Computed values

[DD-PBE0 on HSE06 geometries] wurtzite AlN in P63mc, Li on Al's site next to interstitial H, charge 0, spin 1/2, about Cs symmetry, nucleus: Al with 4 N at 1.87 to 1.93 Å and 1 Li at 2.62 Å, 1.93 Å from the atom with the most spin: quadrupole coupling eQVzz/h of ²⁷Al = 7.70 MHz, net spin on the atom (in its Voronoi cell) = 0.001 electrons
[ωB97X-D3(BJ)] gas-phase formation of AlHF2 and CH4 from AlH(CH3)F and HF by protonolysis: activation entropy at 298 K and 1 bar (from separated reactants, singlet path) = -141.9 J/(mol K), zero-point contribution to the activation enthalpy (from separated reactants, singlet path) = 3.7 kJ/mol
[ωB97X-D3(BJ)] vapor-phase conversion of TaH3F2 and SiH4 into TaH4F and SiH3F by exchange of ligands: Ta-H distance (new bond in the first product) = 1.76 Å, Ta-H Mayer bond order (new bond in the first product) = 0.97, Hirshfeld charge on the Ta in the first product = 0.68 e, Si-F distance (new bond in the second product) = 1.61 Å, Si-F Mayer bond order (new bond in the second product) = 1.06, Hirshfeld charge on the Si in the second product = 0.43 e
[DLPNO-CCSD(T)/CBS//B3LYP-D4 plus ωB97M-V/SMD solvation] the aqueous cleavage of the Si-H bond of Si(SiH3)2(OH)-H (a cluster model of silicon) by water (helped by NH3), 3 further explicit waters, etchant at 1 mol/L, associative path (remark: this method missed its lab check): Gibbs energy of the reactant complex relative to the separated reactants (25 °C) = 21.9 kJ/mol, Gibbs energy of the first transition state relative to the separated reactants (Si-O forms and H transfer, 25 °C) = 58.2 kJ/mol, Gibbs energy of the first intermediate relative to the separated reactants (adduct, 25 °C) = 54.1 kJ/mol, Gibbs energy of the second intermediate relative to the separated reactants (with the bond broken and a new group on the center, 25 °C) = 77.0 kJ/mol, Gibbs energy of the product complex relative to the separated reactants (25 °C) = -44.2 kJ/mol
[DFT (r2SCAN)] indium zinc oxide (amorphous, 2 In per 1 Zn), 14 O atoms (those within 4 Å of the defect) at an O vacancy holding one H (charge +1; as H on metal; the missing O was bonded to 4 In; nearest metals In at 2.1 Å, In at 2.2 Å, In at 2.4 Å, In at 2.8 Å and Zn at 3.7 Å) (remark: not checked against measurements; a learned potential made the glass; the structure isn't a minimum in HSE06; without the cell's charged background, about 0.2 eV higher per unit of positive charge): mean initial-state O 1s binding-energy shift (relative to the same atoms without the defect) = 0.13 eV
[harmonic transition-state theory on optB88-vdW//rev-vdW-DF2] TiCl4* → TiCl3* + Cl* on Si-terminated C54-TiSi2(111) with preadsorbed CH3 at 8.8 nm⁻², 1.36 nm² cell (remark: the same calculation in rev-vdW-DF2 missed its lab check on clean surfaces' barriers; the surface itself rearranges; an adsorbed state may be short-lived; may include a further rebuilding of the surface; may be too fast, as any rise to the separated fragments isn't counted): log10 of the forward rate constant in s⁻¹ (200 °C) = -5.2, log10 of the forward rate constant in s⁻¹ (300 °C) = -2.1, log10 of the forward rate constant in s⁻¹ (400 °C) = 0.0
[rev-vdW-DF2] SiHCl2 adsorbed on Ni/Si-terminated NiSi(111) precovered with 2.6 PF3 per nm², 1.16 nm² cell: net Bader charge on the adsorbate = -0.14 e, work function change on adsorption = 0.03 eV, highest harmonic wavenumber of the adsorbate = 2185 cm-1
[transition-state theory on PBEsol] lone Sn adatom at a step of Rh(100) whose edge runs along a close-packed row (remark: the same calculation in r2SCAN+rVV10 missed its lab check on barriers): rate per path of hopping along the step's foot (25 °C) = 6400 s⁻¹, rate per path of hopping along the step's foot (100 °C) = 350000 s⁻¹, rate per path of hopping along the step's foot (250 °C) = 3.4e+07 s⁻¹, rate per path of hopping along the step's foot (400 °C) = 4.2e+08 s⁻¹
[PBE0-D3(BJ) on r2SCAN+rVV10 geometries] P-doped silica glass (PSG, atomic P/Si = 1/8, Si32P4O74 supercell), reaction Si-O + CH3OH → Si-OCH3 + H-O of one molecule with one Si-O bond, lowest found in a search over such bonds (remark: the same calculation in r2SCAN+rVV10 missed its lab check on reaction energies; the glass is a bond-switching model): reaction energy (from the free gas and the empty glass, negative if favourable) = -0.62 eV
[binary-encounter-Bethe (BEB) theory on Hartree-Fock orbitals with an ωB97M-V threshold] gaseous PH2Cl, name: chlorophosphine (remark: this method missed its lab check): peak total electron-impact ionization cross section = 7.41 Å²
[DFT (r2SCAN)] titanium carbide in Fm-3m, No. 225, helium interstitial defect, most stable site, He takes a site of C and pushes that atom out, He next to 6 Ti and 4 C, host C displaced off the lattice sites: shortest He-Ti distance = 2.10 Å, shortest He-C distance = 2.46 Å, distance of He from the nearest ideal C site (a vacated one) = 0.51 Å
[r2SCAN ΔSCF on r2SCAN+rVV10 geometries] (001)-oriented monoclinic ZrO2 after surface hydroxylation (7.5 × 10¹⁴ OH/cm² in bridging sites), Al atom (in C4H10AlO; bonded to O and C, and to 3 O of the surface) of the adsorbed product of the step O-H* + AlMe2(OiPr) → O-AlMe(OiPr)* + CH4, coverage 0.93 per nm² (remark: its lab check passed, but had no case like this; its calibration, in a metal, may not carry over; the product may have lower forms): core-level Al 2p3/2 binding energy (from the vacuum level of the adsorbate-free surface, calibrated to one measured line) = 78.35 eV
[DFT (r2SCAN)] nitrogen in place of carbon close to where SiO2 meets the polar surfaces of the 4H polytype of SiC, 6.4 Å into the 4H-SiC from interface 1, the Si face, (0001), of 4H-SiC against SiO2, at a site bonded to 4 Si, Fermi level at the VBM of 4H-SiC, against N2 molecules and graphite (remark: one site in one model; not checked against measurements): formation energy (charge +1) = -2.26 eV
[PBEsol ΔSCF on r2SCAN+rVV10 geometries] hydroxylated m-HfO2(-111) with 2.3 terminal OH, 2.3 bridging OH and 2.3 H2O per nm², O atom (bonded to H and C; accepting an H bond from O, donating 2 H bonds to O) of intact adsorbed acetylacetone (enol), coverage 0.76 per nm² (remark: not checked against measurements; at best metastable, as a reacted form is lower): core-level O 1s binding-energy shift (relative to O bonded to H and C in gaseous Hacac) = 0.38 eV
[HSE06 on r2SCAN geometries] indium zinc oxide (amorphous, 1 In per 2 Zn), In atom (bonded to 6 O at 2.13 to 2.47 Å), defect-free, quenched sample 7 (remark: such values missed their lab check, which had only other elements; a learned potential made the glass): quadrupole coupling C_Q of ¹¹⁵In = 246 MHz
[DFT (r2SCAN)] trimolybdenum silicide in Pm-3n, No. 223, sulfur interstitial defect, most stable site, S next to 1 Si and 4 Mo, host Si displaced off the lattice sites: vibrational energy ħω of S in the fixed host (lowest of three modes) = 38 meV, vibrational energy ħω of S in the fixed host (middle of three modes) = 50 meV, vibrational energy ħω of S in the fixed host (highest of three modes) = 67 meV
[r2SCAN+rVV10 on rescaled rev-vdW-DF2 geometries] H out-diffusion at the Ru(0001) surface, the most weakly bound atom of an adsorbed layer of 15.7 H atoms/nm² (9 per cell), with the others left on the surface, from its most stable site 2.15 to 4.3 Å deep to that up to 2.15 Å deep (remark: not checked against measurements; not the effective barrier, as the route passes a lower minimum that would trap the atom): energy of the saddle point relative to the starting site (without zero-point energy) = 0.71 eV
[r2SCAN+rVV10] Cu monomer on Al(111) with a quarter of the first-layer atoms replaced by Sn (remark: the adatom is metastable, as it's lower once it enters or rearranges the surface; the added element's arrangement is assumed): energy change on exchange with a surface atom = -0.738 eV
[harmonic transition-state theory on rev-vdW-DF2] reaction Cu(P(CH3)3)(Cp)* → Cu(P(CH3)3)* + (Cp)* on Al-terminated θ-CuAl2(001) precovered with 21.9 Cu per nm², 1.83 nm² cell (remark: this method missed its lab check on clean surfaces' barriers; the layer has a lower arrangement that the search missed; the saddle has no imaginary mode on a rigid slab; the layer is metastable; may be too fast, as any rise to the separated fragments isn't counted): log10 of the reaction probability per collision from the gas (300 °C) = 0.0
[RPBE on r2SCAN geometries] RuSi in Pm-3m, Li migration by the vacancy mechanism, on Si's site, paired with a vacancy of Si (remark: not checked against measurements; activation energies built on it missed their lab check): migration barrier (in all three dimensions) = 2.10 eV, top of the highest hop in which the guest moves (above the lowest guest-vacancy pair) = 2.10 eV
[DFT (r2SCAN)] a Si vacancy near the interface of pseudomorphic Si on Si0.75Ge0.25(001), 2.1 Å into the Si0.75Ge0.25 from interface 1, at a site bonded to 4 Si (remark: one site in one model; a nearby site is lower; a lower state of another sort isn't counted; the same calculation in HSE06 missed its lab check): transition level above valence band of Si0.75Ge0.25 (0/-1) = 0.31 eV, transition level above valence band of Si0.75Ge0.25 (-1/-2) = 0.40 eV
[ωB97X-D3(BJ)] gaseous Pt(NH2NH)F5 (remark: a species has a lower, rearranged form): dipole moment = 9.65 D
[harmonic transition-state theory on RPBE//rev-vdW-DF2] decomposition of surface-bound CH3OH to surface-bound CH3O and H on Ir(111) with 2.9 coadsorbed PF3 per nm², 1.03 nm² cell: log10 of the forward rate constant in s⁻¹ (200 °C) = 2.6, log10 of the forward rate constant in s⁻¹ (300 °C) = 4.3, log10 of the forward rate constant in s⁻¹ (400 °C) = 5.5, log10 of the backward rate constant in s⁻¹ (300 °C, per site at unit coverages) = 7.3
[PBEsol on HSE06 geometries] alpha-alumina, aluminum-site hafnium paired with aluminum-site hafnium, charge -1, spin 1/2, about Ci symmetry, nucleus: Al with 6 O at 1.85 to 1.99 Å, 3.57 Å from the atom with the most spin, mean of 2 alike: quadrupole coupling eQVzz/h of ²⁷Al = -3.92 MHz, net spin on the atom (in its Voronoi cell) = 0.002 electrons